DFT results

According to r²SCAN + dilute-defect thermodynamics, NbSi₂ [P6₂22] (0.2 at.% Nb-rich) (remark: this method missed its lab check on diffusion in compounds; a lower path may exist) has an in-plane (⟂ c) effective diffusion activation energy at 300 °C, Nb vacancy mechanism, including formation and migration terms of 9.35 eV, an effective activation energy for diffusion in the basal plane via the Nb antisite-vacancy pair at 300 °C (formation + migration) of 2.33 eV, an effective activation energy for diffusion in the basal plane via the Si antisite-vacancy pair at 300 °C (formation + migration) of 15.36 eV, a total effective activation energy for diffusion perpendicular to the c axis by vacancy pairs (divacancies) at 300 °C, formation plus migration of 8.23 eV and a basal-plane apparent activation energy for diffusion by the Nb interstitial mechanism at 300 °C, formation plus migration of 4.90 eV.